Computed values

compound	system	theory	remark	result
HBr-covered GaN(101̄0) (2.0 HBr/nm², initially bare)	reaction HBr(g) → HBr(surface, split or whole), 0.99 nm² cell	HSE06//r2SCAN+rVV10	not checked against measurements	avg. reaction energy, zero to current coverage -3.24 eV; mean reaction energy between 1.0 nm⁻² and this coverage -3.41 eV
Br-for-H exchanged 4H-SiC(0001) (3.1 per nm²) starting from one H on every top Si	reaction H(surface) + 1/2 Br2(g) → Br(surface) + 1/2 H2(g), 0.98 nm² cell	HSE06//r2SCAN+rVV10	r2SCAN+rVV10 missed its lab check on metals; on the hexagonally stacked one of this polytype's two terraces	avg. reaction energy, zero to current coverage -1.22 eV
initially unpassivated, dimerized silicon (100) in the buckled p(2×2) structure, after adsorbing 6.8 iodine atoms per nm²	reaction HI(g) → I(surface) + 1/2 H2(g), 1.18 nm² cell	HSE06//r2SCAN+rVV10	r2SCAN+rVV10 missed its lab check on metals	avg. reaction energy, zero to current coverage -1.59 eV
SrO-terminated tetragonal SrTiO₃(001), hydroxylated and reconstructed, with bridging OH (two Sr each) and lattice OH, plus 6.6 adsorbed HF per nm²	reaction HF(g) → HF(surface, split or whole), 1.21 nm² cell	rev-vdW-DF2//r2SCAN+rVV10	not checked against measurements; a rebuilt layer, which a real surface needn't reach	avg. reaction energy, zero to current coverage -1.49 eV; mean reaction energy between 5.0 nm⁻² and this coverage -1.33 eV